First-principles data

W3MoGe2Si6 (C2/m); GGA-PBE; volume 14.1 Å³/atom